monoclinic NiTi3Si4 [Pm] by PBEsol → cell volume per atom 13.7 Å^3/atom